formula & system & method & remark & negative of the energy of occupied level 7 relative to vacuum, counted from the highest, degenerate levels grouped [eV] & negative of the energy of occupied level 8 relative to vacuum, counted from the highest, degenerate levels grouped [eV] & negative of the energy of occupied level 9 relative to vacuum, counted from the highest, degenerate levels grouped [eV] & negative of the energy of occupied level 10 relative to vacuum, counted from the highest, degenerate levels grouped [eV] & negative of the energy of occupied level 11 relative to vacuum, counted from the highest, degenerate levels grouped [eV] & negative of the energy of occupied level 12 relative to vacuum, counted from the highest, degenerate levels grouped [eV] \\
\hline
gaseous MnOF & name: fluorooxomanganese & G0W0@ωB97X-D3(BJ)//ωB97X-D3(BJ) & not checked against measurements; spin-contaminated & 13.4 & 13.8 & 14.1 & 14.3 & 15.0 & 15.1 \\